Calculated properties

r2SCAN run on orthorhombic Al1 Pd6 Zn1 in Cmmm finished: field gradient Vzz (Zn) = 3.89 ×10²¹ V/m², field gradient's asymmetry (Zn) = 0.30, quadrupole coupling size (Zn) = 11.5 MHz, highest NQR line (Zn) = 3.38 MHz, field gradient Vzz (Al) = 2.18 ×10²¹ V/m², field gradient's asymmetry (Al) = 0.21
r2SCAN run on monoclinic stannous sulfate (SnSO4) in P2_1/c finished: field gradient Vzz (Sn) = -17.8 ×10²¹ V/m², field gradient's asymmetry (Sn) = 0.07, field gradient Vzz (S) = -2.25 ×10²¹ V/m², field gradient's asymmetry (S) = 0.82, quadrupole coupling size (S) = 3.78 MHz, highest NQR line (S) = 2.09 MHz
r2SCAN run on rhombohedral Ag8 Al1 Ca3 in R3m finished: field gradient Vzz (Al) = 0.10 ×10²¹ V/m², field gradient's asymmetry (Al) = 0.00, quadrupole coupling size (Al) = 0.368 MHz, highest NQR line (Al) = 0.110 MHz
r2SCAN run on tetragonal N1 Pd1 Ru1 Sr2 in P4/mmm finished: field gradient Vzz (Sr) = -8.84 ×10²¹ V/m², field gradient's asymmetry (Sr) = 0.32, quadrupole coupling size (Sr) = 65.2 MHz, highest NQR line (Sr) = 10.8 MHz, field gradient Vzz (Ru) = -22.3 ×10²¹ V/m², field gradient's asymmetry (Ru) = 0.00
r2SCAN run on tetragonal Ag1 C2 Cs1 in P4_2/mmc finished: field gradient Vzz (C) = -4.80 ×10²¹ V/m², field gradient's asymmetry (C) = 0.02
r2SCAN run on orthorhombic Mo1 Sn3 V12 in Pmmm finished: field gradient Vzz (Mo) = -3.30 ×10²¹ V/m², field gradient's asymmetry (Mo) = 0.62, quadrupole coupling size (Mo) = 1.75 MHz, highest NQR line (Mo) = 0.494 MHz
r2SCAN+rVV10 run on monoclinic Pb3 Se6 Sn2 Sr1 in C2/m finished: field gradient Vzz (Sr) = 0.88 ×10²¹ V/m², field gradient's asymmetry (Sr) = 0.39, quadrupole coupling size (Sr) = 6.48 MHz, highest NQR line (Sr) = 1.07 MHz, field gradient Vzz (Sn) = -0.28 ×10²¹ V/m², field gradient's asymmetry (Sn) = 0.93
r2SCAN+U run on trigonal Cl6 Np1 Sn1 Tl1 in P-31c finished: field gradient Vzz (Tl) = 1.25 ×10²¹ V/m², field gradient's asymmetry (Tl) = 0.00, field gradient Vzz (Sn) = 2.11 ×10²¹ V/m², field gradient's asymmetry (Sn) = 0.00, field gradient Vzz (Cl) = -4.89 ×10²¹ V/m², field gradient's asymmetry (Cl) = 0.65
r2SCAN run on monoclinic B2 Ba2 Cd1 O6 in C2/m finished: field gradient Vzz (B) = 2.63 ×10²¹ V/m², field gradient's asymmetry (B) = 0.07, quadrupole coupling size (B) = 2.58 MHz, highest NQR line (B) = 1.29 MHz
r2SCAN run on LaAgGa2 in Cmcm finished: field gradient Vzz (La) = -1.61 ×10²¹ V/m², field gradient's asymmetry (La) = 0.23, quadrupole coupling size (La) = 8.00 MHz, highest NQR line (La) = 1.71 MHz, field gradient Vzz (Ag) = 1.65 ×10²¹ V/m², field gradient's asymmetry (Ag) = 0.71
r2SCAN run on orthorhombic Al1 Ga4 In2 in Cmmm finished: field gradient Vzz (In) = 4.16 ×10²¹ V/m², field gradient's asymmetry (In) = 0.59, quadrupole coupling size (In) = 77.6 MHz, highest NQR line (In) = 12.6 MHz, field gradient Vzz (Al) = -0.23 ×10²¹ V/m², field gradient's asymmetry (Al) = 0.99
r2SCAN run on Ti2FeCo3 in R-3m finished: field gradient Vzz (Ti) = -0.12 ×10²¹ V/m², field gradient's asymmetry (Ti) = 0.00, quadrupole coupling size (Ti) = 0.740 MHz, highest NQR line (Ti) = 0.159 MHz, field gradient Vzz (Fe) = -3.87 ×10²¹ V/m², field gradient's asymmetry (Fe) = 0.00
r2SCAN run on Cu2AuPSe4 in I-42m finished: field gradient Vzz (Se) = 41.0 ×10²¹ V/m², field gradient's asymmetry (Se) = 0.15
r2SCAN+rVV10 run on Fr2H2Po in C2/c finished: field gradient Vzz (Fr) = 3.76 ×10²¹ V/m², field gradient's asymmetry (Fr) = 0.04, field gradient Vzz (H) = 3.12 ×10²¹ V/m², field gradient's asymmetry (H) = 0.00, quadrupole coupling size (H) = 0.215 MHz, highest NQR line (H) = 0.162 MHz
r2SCAN+rVV10 run on monoclinic As2 O4 Sr1 in C2 finished: field gradient Vzz (Sr) = 5.45 ×10²¹ V/m², field gradient's asymmetry (Sr) = 0.22, quadrupole coupling size (Sr) = 40.2 MHz, highest NQR line (Sr) = 6.67 MHz
r2SCAN+U+rVV10 run on monoclinic Cl6 Ti2 Tl1 in C2/m finished: field gradient Vzz (Tl) = -9.39 ×10²¹ V/m², field gradient's asymmetry (Tl) = 0.19, field gradient Vzz (Ti) = 5.30 ×10²¹ V/m², field gradient's asymmetry (Ti) = 0.75, quadrupole coupling size (Ti) = 31.6 MHz, highest NQR line (Ti) = 6.37 MHz
r2SCAN run on dolomite-type BaSn(BO3)2 finished: field gradient Vzz (Ba) = -8.52 ×10²¹ V/m², field gradient's asymmetry (Ba) = 0.00, quadrupole coupling size (Ba) = 48.6 MHz, highest NQR line (Ba) = 24.3 MHz, field gradient Vzz (Sn) = 1.02 ×10²¹ V/m², field gradient's asymmetry (Sn) = 0.00
r2SCAN run on SrSbO2Te in Cmcm finished: field gradient Vzz (Sr) = 1.62 ×10²¹ V/m², field gradient's asymmetry (Sr) = 0.04, quadrupole coupling size (Sr) = 12.0 MHz, highest NQR line (Sr) = 2.00 MHz, field gradient Vzz (Sb) = -27.9 ×10²¹ V/m², field gradient's asymmetry (Sb) = 0.22
r2SCAN+U run on Rb3Mn2Cl2F5 in I4/mmm finished: field gradient Vzz (Mn) = -1.67 ×10²¹ V/m², field gradient's asymmetry (Mn) = 0.00, quadrupole coupling size (Mn) = 13.3 MHz, highest NQR line (Mn) = 3.99 MHz, field gradient Vzz (Cl) = 6.09 ×10²¹ V/m², field gradient's asymmetry (Cl) = 0.00
r2SCAN run on tetragonal Al4 Ca1 Rh1 Si2 in P4/mmm finished: field gradient Vzz (Ca) = 1.19 ×10²¹ V/m², field gradient's asymmetry (Ca) = 0.00, quadrupole coupling size (Ca) = 1.17 MHz, highest NQR line (Ca) = 0.252 MHz, field gradient Vzz (Rh) = -4.42 ×10²¹ V/m², field gradient's asymmetry (Rh) = 0.00
r2SCAN+rVV10 run on tetragonal As1 Ca2 in I4/mmm finished: field gradient Vzz (As) = -3.59 ×10²¹ V/m², field gradient's asymmetry (As) = 0.00, quadrupole coupling size (As) = 27.0 MHz, highest NQR line (As) = 13.5 MHz
r2SCAN run on tetragonal Hf1 Rh2 Yb1 in P4/mmm finished: field gradient Vzz (Hf) = 0.43 ×10²¹ V/m², field gradient's asymmetry (Hf) = 0.00, quadrupole coupling size (Hf) = 34.8 MHz, highest NQR line (Hf) = 7.45 MHz, field gradient Vzz (Rh) = 0.36 ×10²¹ V/m², field gradient's asymmetry (Rh) = 0.00
r2SCAN run on orthorhombic Ni1 Rh1 W1 in Imm2 finished: field gradient Vzz (W) = -1.07 ×10²¹ V/m², field gradient's asymmetry (W) = 0.38, field gradient Vzz (Ni) = 1.52 ×10²¹ V/m², field gradient's asymmetry (Ni) = 0.24, quadrupole coupling size (Ni) = 5.95 MHz, highest NQR line (Ni) = 3.01 MHz
r2SCAN+rVV10 run on hexagonal Cs1 S2 Sm1 in P6_3/mmc finished: field gradient Vzz (Cs) = -16.7 ×10²¹ V/m², field gradient's asymmetry (Cs) = 0.00, quadrupole coupling size (Cs) = 1.38 MHz, highest NQR line (Cs) = 0.296 MHz, field gradient Vzz (S) = -0.042 ×10²¹ V/m², field gradient's asymmetry (S) = 0.00